Simulation summary

r²SCAN, of the electrons alone, at long wavelengths run on CsBi₅S₈ (C2/m, No. 12) finished: double refraction = 0.471, RI = 3.049
HSE06, of the electrons alone, at long wavelengths run on zavaritskite (bismuthyl fluoride) finished: double refraction = 0.206, RI = 2.076 [experiment: refractive index 2.213 (zavaritskite, at 589 nm)]
r²SCAN, of the electrons alone, at long wavelengths run on NaBP₂O₇ (P2/c, No. 13) finished: double refraction = 0.041, RI = 1.462
r²SCAN, of the electrons alone, at long wavelengths run on NaMgBO3 (C2/c) finished: double refraction = 0.069, RI = 1.615